Calculated properties

- (-111)-oriented monoclinic HfO2 after surface hydroxylation (2.3 × 10¹⁴ terminal and 2.3 × 10¹⁴ bridging OH groups/cm²), surface O atom (bonded to Hf, and to Sn of the adsorbate; accepting an H bond from O; level with the adsorbate-free surface's top heavy atom) beside the adsorbed product of the step O-Sn(NMe2)3* + H2O → O-Sn(NMe2)2(OH)* + HNMe2 (earlier: Sn(NMe2)4 binds at O-H and loses NMe2 as HNMe2), coverage = 0.76/nm2: r2SCAN ΔSCF on r2SCAN+rVV10 geometries (remark: its lab check passed, but had no case like this; the product may have lower forms) core-level O 1s binding energy (from the vacuum level of the adsorbate-free surface, calibrated to one measured line) 534.92 eV, core-level O 1s binding-energy shift (relative to the substrate's own line) -0.29 eV, initial-state part of the O 1s shift (relative to the substrate's own line) -0.34 eV, final-state (screening) part of the O 1s shift (relative to the substrate's own line) 0.05 eV
- amorphous SiO2 bearing 2.1 trimethylsiloxy (OSiMe3) groups and 2.1 OH per nm², surface O atom (bonded to H and Si, and to Hf of the adsorbate; donating an H bond to O; 3.8 Å below the adsorbate-free surface's top heavy atom) beside reacted Hf(OMe)4 (turned into C4H13HfO4 (with H from the slab, on O)), coverage = 0.69/nm2: HSE06 ΔSCF on r2SCAN+rVV10 geometries (remark: its lab check passed, but had no case like this; one small patch, and a learned potential made the glass; the surface is metastable, as it has a lower form; other products may be lower) core-level O 1s binding energy (from the vacuum level of the adsorbate-free surface, calibrated to one measured line) 538.41 eV, core-level O 1s binding-energy shift (relative to the substrate's own line) 0.87 eV